DFT results

## Ti (titanium) [P6/mmm], +2.4% shear strain between [11-20] and [1-100]
HSEsol results
density of states within about 0.2 eV of the Fermi energy: 0.483 states/eV per atom
average electron speed at the Fermi level: 2.439 10⁵ m/s
strain energy: 1.922 meV per atom
shear stress component: 1.656 GPa

## TlYbBr3 [Pm-3m], on the lattice of CsYbBr3
PBEsol results
B_0: 22 GPa